Simulation summary

According to r²SCAN, Au₄SnSiS₆ (Cm) has a volume per atom of 25.4 Å³/atom.

According to HSE06+D3(BJ), W₂Re₂S₇Se (P3m1) has a near-Fermi-level density of states (DOS, window half-width ≈ 0.4 eV) of 0.327 states/eV per atom.

At the r2SCAN+SOC level, the sodium aluminum tin sulfide NaAlSnS₄ (I4̄) shows a calculated bandgap of 3.23 eV.

According to r²SCAN, the Mn-Pt-Cu compound MnPtCu₂ (I4/mmm) (+1.5% uniaxial strain along [110]) has a volume per atom of 13.3 Å³/atom.

At the GGA-PBEsol level, Sn₃PtS₇Te (R3m) shows a lowest zone-center optical phonon frequency (negative if imaginary) of 57.68 cm⁻¹.

According to GGA-PBEsol, the calcium vanadium zinc fluoride CaVZnF₆ (P312) (+1.2% biaxial strain in the (0001) plane) has a net magnetic moment μ of 0.33 μ_B/atom.

According to MACE-MPA-0 (machine-learned potential), Mg₃HgSSe₃ (Amm2) has a Debye temperature (elastic) of 226.2 K.

According to B3LYP, LuMoO4I (C2/m) has a calculated bandgap of 1.96 eV.

According to PET-MAD-S 1.6 (machine-learned potential), Sr2Ca4TeSeS4 (C2) has an aggregate shear-wave velocity VS of 3.112 km s⁻¹ and a Debye temperature (elastic) of 343.7 K.

At the HSE level, the magnesium yttrium palladium silicide MgYPdSi₂ (F222) shows a near-Fermi-level density of states (DOS, window half-width ≈ 0.4 eV) of 0.193 states/eV per atom and a largest normal-mode wavenumber at the simulation cell's Brillouin-zone center of 487.1 cm⁻¹.

According to GGA-PBEsol, MgHg3Te4 (R3m) (remark: doubtful) has an average lattice thermal conductivity at room temperature of 1.430 W/m-K, a κL along the c axis at room temperature of 0.856 W/m-K and an isotropic average of the lattice thermal conductivity tensor at room temperature in the absence of isotopic disorder of 1.437 W/m-K.

According to GGA-PBEsol, TiMnCoSn (F-43m) (+3% biaxial strain in the (001) plane, other dimensions held) has a calculated bandgap of 0.00 eV.

According to GGA-PBEsol, CoCuTi2 (Imm2) has an E_form of -0.14 eV atom⁻¹.

According to optB88-vdW, calcium zirconium oxide (Cmcm) has a conduction-band effective mass of 0.81 mₑ.

At the r²SCAN level, the La-Sc-Ni-Sn compound LaScNi₂Sn₂ (P3̄m1) (remark: without LO-TO splitting) shows an ω_max(Γ) of 229 cm⁻¹.

At the GGA-PBEsol level, the hafnium vanadium nitride HfV₃N₄ (Pmm2) shows an E_form of -1.31 eV atom⁻¹.

According to GGA-PBEsol, the potassium barium strontium iodide K₂BaSrI₆ (C2/m) has a conduction-band effective mass of 0.74 mₑ.

At the PET-MAD-S 1.6 (machine-learned potential) level, the Pt-Ag-Cu compound Pt₃Ag₂Cu (P3̄m1) shows a lowest zone-center optical phonon frequency (negative if imaginary) of 29.15 cm⁻¹.

At the r²SCAN level, InAl₂B₂As₅ (R3m) (remark: without LO-TO splitting) shows an ω_max(Γ) of 624 cm⁻¹.

At the SevenNet-l3i5 (machine-learned potential) level, ordered Sn₀.₄Ge₀.₆ (Imm2) shows an E_form of 0.03 eV atom⁻¹.

According to GGA-PBEsol, In5P4As (I-4) has an aggregate shear-wave velocity VS of 2.507 km s⁻¹ and a Debye temperature (elastic) of 281.4 K.

According to PET-OMat-S (machine-learned potential), the Ti-Pt-Al compound Ti₃Pt₂Al (P4/mmm) has an E_form of -0.73 eV atom⁻¹.

At the r²SCAN level, brownmillerite-type Sr₂In₂O₅ (+1.6% uniaxial strain along [100]) shows a largest O–ligand distance in the first coordination shell of 2.672 Å and a mean transverse strain ε_trans of -0.530 %.

At the LDA level, the W-Ir compound WIr₇ (Fm3̄m) shows an E_form of -0.14 eV atom⁻¹.

At the AM05 level, Ta3Si (Pm-3m) shows a volume per atom of 16.4 Å³/atom.

According to HLE17, HgZn5S3Se3 (P3m1) has a conduction-band effective mass of 0.20 mₑ.

According to r²SCAN, Ag₂CdGeS₄ (I4̄2m) has a lowest zone-center optical phonon frequency (negative if imaginary) of 34.86 cm⁻¹.

At the evGW0@PBEsol level, Ca2TaNbO7 (Cm) shows a calculated bandgap of 6.78 eV.

At the MACE-MPA-0 (machine-learned potential) level, ordered BaTe₀.₂Se₀.₈ (Immm) (remark: without LO-TO splitting) shows an ω_max(Γ) of 147 cm⁻¹.

At the GGA-PBEsol level, the Hf-Nb-Bi compound Hf₂NbBi (P4/mmm) shows a bulk modulus B0 of 126 GPa.

At the rev-vdW-DF2 level, TaNb3Ru2 (Amm2) (remark: doubtful: it includes the strain energy of another functional's geometry) shows a mixing enthalpy with respect to I4/mmm Ta₂Ru and I4/mmm Nb₂Ru of -2.418 meV per atom.

At the SCAN level, GaAl₃As₂BiSb (Cm) (remark: doubtful: it includes the strain energy of another functional's geometry) shows an E_form of -0.27 eV atom⁻¹.